First-principles data

compound  theory  remark  atomic adsorption energy with respect to the isolated atom, once incorporated into or reconstructing the surface [eV]
stepped Al(100) surface with a single Ta adatom at a close-packed step  r2SCAN+rVV10  this method missed its lab check on metal adatoms; probably depends on the cell's size; one such structure, met by chance  -7.409
a single W adatom on Cu(100) with a quarter monolayer of C  r2SCAN+rVV10  this method missed its lab check on metal adatoms; functionals disagree on its spin; the added element's arrangement is assumed; one such structure, met by chance  -5.951
isolated V adatom on the clean (001) surface of tetragonal β-Mo2N-type W2N  rev-vdW-DF2  the same calculation in r2SCAN+rVV10 missed its lab check on metal adatoms; functionals disagree on its spin; the surface is metastable, as it has a lower form; one such structure, met by chance  -5.656